First-principles data

SiO<sub>2</sub>(10-10) (α-quartz) hydroxylated with 7.6 vicinal silanols per nm², B atom (bonded to 3 Cl, and to O of the surface) of intact adsorbed BCl3, adsorbed at an areal density of 0.76/nm²; PBEsol ΔSCF on r²SCAN+rVV10 geometries (remark: its lab check passed, but had no case like this); B 1s BE (vs. E<sub>vac</sub> of the adsorbate-free surface, one-point calibration to experiment) 198.99 eV
hydroxylated wurtzite ZnO(0001) (5.6 bridging OH/nm²), B atom (in B2H6; bonded to 3 H, and to O of the surface) of reacted B2H6 (rearranged), adsorbed at an areal density of 0.92/nm²; PBEsol ΔSCF on r²SCAN+rVV10 geometries (remark: its lab check passed, but had no case like this; the slab has an unscreened polarization field; the slab's own field lowers the top's lines by roughly 0.2 eV against the substrate's; other products may be lower); B 1s BE (vs. E<sub>vac</sub> of the adsorbate-free surface, one-point calibration to experiment) 193.68 eV
hydroxylated monoclinic HfO<sub>2</sub>(001) surface (7.6 bridging OH/nm²), B atom (bonded to 3 F, and to O of the surface) of intact adsorbed BF3, adsorbed at an areal density of 0.95/nm²; HSE06 ΔSCF on r²SCAN+rVV10 geometries (remark: its lab check passed, but had no case like this); B 1s BE (vs. E<sub>vac</sub> of the adsorbate-free surface, one-point calibration to experiment) 199.20 eV